1. NaBiTiO4 in Pbcm: r²SCAN+rVV10 magnetic moment per atom 0.0 μB/atom
2. Al2Zr6O in Fm-3m: r2SCAN computed energy band gap 0.0 eV